First-principles data

PBE+D3 run on SrZn2Sb2 in P-3m1, neutral Sr-on-Zn antisite, 30-atom cell finished: DOS within ~0.4 eV of EF = 0.059 states/eV per atom
PBE+D3(BJ) run on PdTaNbS6 in Cm, neutral S vacancy (site 2 of 6), 27-atom cell finished: DOS within ~0.4 eV of EF = 0.275 states/eV per atom
PBEsol run on Hf4CN3 in R-3m, No. 166 finished: DOS within ~0.4 eV of EF = 0.241 states/eV per atom
LAK run on WMo2ReS8 in Pmm2, No. 25 finished: DOS within ~0.4 eV of EF = 0.221 states/eV per atom
PBE run on TaW2MoS8 in Pmm2, No. 25, Sb on the W site (Sb_W) (site 1 of 2), 1 out of 4 finished: DOS within ~0.4 eV of EF = 0.182 states/eV per atom
PBEsol run on Sr2TiMoO6 in I4/m, No. 87, Al on the Ti site (Al_Ti), 1 out of 4 finished: DOS within ~0.4 eV of EF = 0.319 states/eV per atom
PBE run on Zr5Al2C3 in C2/m, No. 12, W on the Zr site (W_Zr) (site 3 of 3), 1 out of 15 finished: DOS within ~0.4 eV of EF = 0.332 states/eV per atom
PBE run on Pb3Si5 in Pmm2 finished: DOS within ~0.4 eV of EF = 0.252 states/eV per atom
PBEsol run on Hf5Al2C3 in R-3m, No. 166, Nb on the Hf site (Nb_Hf) (site 3 of 3), x_Nb = 20% finished: DOS within ~0.4 eV of EF = 0.308 states/eV per atom
LDA run on CSi7 in P1, No. 1, at a (001) biaxial strain of -0.75%, indices referred to the ordered structure's axes finished: DOS within ~0.4 eV of EF = 0.079 states/eV per atom
SCAN run on Nb4C3N in Fmm2, No. 42, neutral C vacancy (V_C) (site 1 of 2), simulation box of 24 atoms finished: DOS within ~0.4 eV of EF = 0.560 states/eV per atom
PBE run on RhCo in R-3m, No. 166, neutral Co on the Rh site (Co_Rh), simulation box of 32 atoms finished: DOS within ~0.4 eV of EF = 1.408 states/eV per atom, spin polarization near the Fermi level = -33.44 %, cell spin magnetic moment = 38.8 Bohr magnetons, largest on-site spin moment = 1.901 Bohr magnetons
TPSS run on B33 ZrNi in Cmcm, No. 63, Mn on the Ni site (Mn_Ni), x_Mn = 25% finished: DOS within ~0.4 eV of EF = 0.969 states/eV per atom
WC run on Pt2B in P6_3/mmc, No. 194, Ir on the Pt site (Ir_Pt), x_Ir = 25% finished: DOS within ~0.4 eV of EF = 0.501 states/eV per atom
LDA run on YScCu2 in P4/mmm, No. 123 finished: DOS within ~0.4 eV of EF = 0.757 states/eV per atom, ΔE_mix vs. Pm-3m YCu and Pm-3m ScCu = 33.57 meV per atom
optB86b-vdW run on HfRh3 in Pm-3m, No. 221, neutral Hf on the Rh site (Hf_Rh), simulation box of 32 atoms finished: DOS within ~0.4 eV of EF = 0.840 states/eV per atom